First-principles data

Calculations on copper at the symmetric [001] tilt boundary Σ13 (510) of bcc molybdenum (number of solute atoms per unit GB area = 1.32 nm⁻²) with r2SCAN (remark: this method missed its lab check) yield a strongest-binding-site segregation energy, relative to the most stable site in bulk Mo (negative if bound) of -1.02 eV.